DFT results

Q: What does HSE give for a silver atom occupying a hafnium lattice site (Ag(Hf)) in monoclinic HfO2 (charge +2, spin 1/2, about C1 symmetry, nucleus: O with 3 Hf at 2.15 to 2.21 Å, with the most spin)?
A: The isotropic part of the ¹⁷O hyperfine tensor is -48.8 MHz, the axial component of the ¹⁷O hyperfine tensor, (A∥ − A_iso)/2 is -120 MHz, the ¹⁷O quadrupolar coupling constant CQ is -12.9 MHz, the EFG asymmetry (Vxx − Vyy)/Vzz is 0.05, the local spin population from Voronoi analysis is 0.777 electrons and the local s-channel spin population (PAW-sphere projection) is 0.012 electrons.

Task: estimate the r²SCAN on HSE06 geometries result for the calcium-vacancy pair (Ca(Al)–V(O)) in alpha-Al2O3 (charge +2, spin 1/2, about C1 symmetry, nucleus: O with 4 Al at 1.87 to 2.01 Å, 2.52 Å from the atom with the most spin) (remark: in a test radical the isotropic part was over 25% off the all-electron value).
Answer: isotropic part of the ¹⁷O hyperfine tensor -19.1 MHz and axial component of the ¹⁷O hyperfine tensor, (A∥ − A_iso)/2 -21.2 MHz